Simulation summary

Br3CuGaI (Cm)
functional: PBE+D3(BJ)
remark: doubtful: the cell and its end members may not have kept one structure
ΔE_mix vs. C2/m CuGaBr4 and C2/m CuGaI4: 11.44 meV per atom